First-principles data

amorphous Ta2O5 with 4.7 OH per 100 Å² of surface, reaction O-H* + MoCl5 → O-MoCl4* + HCl at a full inhibitor layer of trimethoxy(propyl)silane (bound by Si(nPr)(OMe)3 + H* → SiC5H13O2* + CH4O; 1.6 per nm²), less one molecule per cell,, 1.27 nm² supercell | r²SCAN+rVV10 (remark: one patch of a glass that a learned potential made; the slab has a lower form) | q_Bader of the reacting O atom at the transition state -1.11 e | q_Bader of the reacting H atom at the transition state 0.52 e | q_Bader of the reacting Mo atom at the transition state 2.21 e | q_Bader of the reacting Cl atom at the transition state -0.54 e
β-Si3N4(0001) with 6.0 OH and 6.0 NH per nm², carrying the product of O-H* + Ru(EtCp)(dmpd) → O-Ru(EtCp)* + Hdmpd, reaction Ru(EtCp)* + H2 → RuH(EtCp)* + H* (with that H on an atom that held the fragment), 1.50 nm² supercell | r²SCAN+rVV10 (remark: the reference surface relaxed to a lower form; the slab has a lower form) | q_Bader of the reacting O atom at the transition state -1.41 e | q_Bader of the reacting Ru atom at the transition state 0.64 e
amorphous SiO2 with 4.1 OH per nm², reaction O-H* + Mo(MeCp)(CO)2(NO) → O-Mo(CO)2(NO)* + MeCpH (Mo(MeCp)(CO)2(NO) = dicarbonyl(methylcyclopentadienyl)(nitrosyl)molybdenum) at a full inhibitor layer of acetic acid (bound by AcOH + OH* → C2H3O2* + H2O; 3.4 per nm²), less one molecule per cell,, 1.45 nm² cell | r²SCAN+rVV10 (remark: an unconfirmed saddle; one patch of a glass that a learned potential made; the slab has a lower form) | q_Bader of the reacting O atom at the transition state -1.48 e | q_Bader of the reacting H atom at the transition state 0.61 e | q_Bader of the reacting Mo atom at the transition state 1.67 e | q_Bader of the reacting C atom at the transition state -0.17 e
amorphous MoO3 with 4.1 OH/nm² (model of the native oxide on Mo), reaction C6H11* + H2 → C6H12 + H* at a full inhibitor layer of 3-hexyne (bound by hexyne + H* → C6H11*; 2.7 per nm²), 1.46 nm² supercell | r²SCAN+rVV10 (remark: one patch of a glass that a learned potential made) | q_Bader of the reacting O atom at the transition state -0.84 e | q_Bader of the reacting C atom at the transition state -0.37 e
bare Cu(111), reaction C3H7O* + H2 → iPrOH + H* at a full inhibitor layer of isopropanol (bound by iPrOH → C3H7O* + ½ H2; 3.4 per nm²), 1.48 nm² cell | r²SCAN+rVV10 | q_Bader of the reacting O atom at the transition state -1.12 e
hydroxylated hexagonal La2O3(0001), with 10.0 OH per nm², reaction Ru(tmm)(CO)3 → RuC7H6O3* (in which the surface's O-H bond parts; Ru(tmm)(CO)3 = tricarbonyl(trimethylenemethane)ruthenium) at a full inhibitor layer of aniline (bound by aniline + OH* → C6H6N* + H2O; 3.3 per nm²), less one molecule per cell,, 1.20 nm² cell | r²SCAN+rVV10 (remark: the slab has a lower form; the surface has many forms, and lower ones may exist) | q_Bader of the reacting O atom at the transition state -1.17 e | q_Bader of the reacting H atom at the transition state 0.57 e | q_Bader of the reacting C atom at the transition state 1.07 e
a-TiO2/O-Ru(C6H6)(chd·H)* with 4.1 OH nm⁻², formed via O-H* + Ru(C6H6)(chd) → O-Ru(C6H6)(chd·H)*, reaction Ru(C6H6)(chd·H)* + H2 → RuH(C6H6)(chd·H)* + H* (with that H on an atom that held the fragment), 1.46 nm² supercell | r²SCAN+rVV10 (remark: one patch of a glass that a learned potential made) | q_Bader of the reacting O atom at the transition state -1.01 e | q_Bader of the reacting Ru atom at the transition state 0.84 e
amorphous HfO2 with 6.7 OH per 100 Å² of surface, reaction Hf(NMe2)4 → HfC8H24N4(H)* (in which the surface's O-H bond parts, with what it took from the surface in brackets; Hf(NMe2)4 = tetrakis(dimethylamido)hafnium) at a full inhibitor layer of 1,2-ethanedithiol (bound by ethanedithiol + OH* → C2H5S2* + H2O; 3.3 per nm²), 1.19 nm² supercell | r²SCAN+rVV10 (remark: one patch of a glass that a learned potential made) | q_Bader of the reacting O atom at the transition state -1.34 e | q_Bader of the reacting H atom at the transition state 0.56 e | q_Bader of the reacting N atom at the transition state -1.23 e
Co native oxide surface model: wurtzite CoO(0001), 5.7 OH/nm², all bridging, reaction O-H* + Ru(tmm)(CO)3 → O-Ru(CO)3(tmm·H)* (Ru(tmm)(CO)3 = tricarbonyl(trimethylenemethane)ruthenium) at a full inhibitor layer of butylphosphonic acid (bound by BuPO3H2 → PC4H10O3* + H*; 2.8 per nm²), less one molecule per cell,, 1.40 nm² supercell | r²SCAN+rVV10 (remark: the reference layer relaxed to a lower form) | q_Bader of the reacting O atom at the transition state -1.22 e | q_Bader of the reacting H atom at the transition state 0.25 e | q_Bader of the reacting Ru atom at the transition state 0.96 e | q_Bader of the reacting C atom at the transition state -0.18 e
GaN(0001), with OH on three in four of the top Ga atoms and H2O on the rest, reaction O-H* + MoO2Cl2 → O-MoO2Cl* + HCl, 1.05 nm² cell | r²SCAN+rVV10 (remark: other bonds change too; the polar slab has an unscreened field; the slab has a lower form) | q_Bader of the reacting O atom at the transition state -1.21 e | q_Bader of the reacting H atom at the transition state 0.49 e | q_Bader of the reacting Mo atom at the transition state 2.68 e | q_Bader of the reacting Cl atom at the transition state -0.56 e
clean (0001) facet of Co, reaction [C4H9O3P]H* + MoCl5 → [C4H9O3P]MoCl4* + HCl at a full inhibitor layer of butylphosphonic acid (bound by BuPO3H2 → PC4H10O3* + ½ H2; 5.4 per nm²), less one molecule per cell,, 1.47 nm² supercell | r²SCAN+rVV10 | q_Bader of the reacting O atom at the transition state -1.49 e | q_Bader of the reacting H atom at the transition state 0.43 e | q_Bader of the reacting Mo atom at the transition state 1.72 e | q_Bader of the reacting Cl atom at the transition state -0.41 e
hydroxylated rutile SnO2(110), with 4.7 terminal OH and 4.7 bridging OH per nm², reaction O-[C3H9Si]* + MoCl5 → O-MoCl4* + [C3H9Si]Cl at a full inhibitor layer of (dimethylamino)trimethylsilane (bound by SiMe3(NMe2) + H* → SiC3H9* + C2H7N; 2.3 per nm²), less one molecule per cell,, 1.29 nm² cell | r²SCAN+rVV10 (remark: an unconfirmed saddle; sensitive to the slab's thickness) | q_Bader of the reacting O atom at the transition state -1.34 e | q_Bader of the reacting Si atom at the transition state 2.93 e | q_Bader of the reacting Mo atom at the transition state 2.13 e | q_Bader of the reacting Cl atom at the transition state -0.60 e
pristine TiN(100), reaction [C4H7O2]* + Mo(CO)6 → [C4H7O2]Mo(CO)5* + CO at a full inhibitor layer of butanoic acid (bound by nPrCOOH → C4H7O2* + ½ H2; 5.6 per nm²), less one molecule per cell,, 1.78 nm² supercell | r²SCAN+rVV10 (remark: an unconfirmed saddle) | q_Bader of the reacting O atom at the transition state -1.26 e | q_Bader of the reacting Mo atom at the transition state 1.44 e | q_Bader of the reacting C atom at the transition state 1.00 e
amorphous InGaZnO4 with 6.9 OH per 100 Å² of surface, reaction Hf(MeCp)2Me(OMe) → Hf(MeCp)2(OMe)* + Me* (with one of the surface's OH pulled off it and onto the Hf in the product's settled form, so that the unit has no bond to the surface; Hf(MeCp)2Me(OMe) = methoxo(methyl)bis(methylcyclopentadienyl)hafnium), 1.16 nm² supercell | r²SCAN+rVV10 (remark: one patch of a glass that a learned potential made; the slab has a lower form) | q_Bader of the reacting O atom at the transition state -1.27 e | q_Bader of the reacting Ga atom at the transition state 1.95 e | q_Bader of the reacting Hf atom at the transition state 2.33 e | q_Bader of the reacting C atom at the transition state -0.53 e
amorphous Al2O3 with 7.2 OH per 100 Å² of surface, reaction Mo(CO)6 → Mo(CO)5* + CO at a full inhibitor layer of trimethoxy(phenyl)silane (bound by SiPh(OMe)3 + H* → SiC8H11O2* + CH4O; 1.8 per nm²), 1.11 nm² supercell | r²SCAN+rVV10 (remark: one patch of a glass that a learned potential made; the slab has a lower form) | q_Bader of the reacting O atom at the transition state -1.44 e | q_Bader of the reacting Mo atom at the transition state 1.47 e | q_Bader of the reacting C atom at the transition state 1.15 e
(0001) face of 4H-SiC with a single OH on every outermost silicon, reaction O-H* + HfCp(NMe2)3 → O-Hf(NMe2)3* + CpH (HfCp(NMe2)3 = (cyclopentadienyl)tris(dimethylamido)hafnium), 0.98 nm² supercell | r²SCAN+rVV10 (remark: on the hexagonally stacked one of this polytype's two terraces; the saddle may be that of another motion) | q_Bader of the reacting O atom at the transition state -1.58 e | q_Bader of the reacting H atom at the transition state 0.18 e | q_Bader of the reacting Hf atom at the transition state 2.37 e